Calculated properties

- Zn2IrTi (space group P2_1/m): DFT (r2SCAN) n(Ti 3d) per atom summed over filled states 3.1, occupied Ti 3d band center relative to the Fermi level -2.42 eV, n(Ir 5d) per atom summed over filled states 8.2, occupied Ir 5d band center relative to the Fermi level -3.33 eV, n(Zn 3d) per atom summed over filled states 10, occupied Zn 3d band center relative to the Fermi level -7.68 eV
- CuAg5Cl8 (space group I-4): r²SCAN+rVV10 formation energy -0.7 eV atom⁻¹
- Th3CeSr4P8 (space group R-3m): r²SCAN+rVV10 energy spacing of the two uppermost valence bands 0.00 eV
- HfFe2Ba3O8 (space group P-3m1): r²SCAN+U first-neighbor distance r(Fe–O) 1.79 Å, first-neighbor distance r(Hf–O) 2.08 Å, first-neighbor distance r(Ba–O) 2.42 Å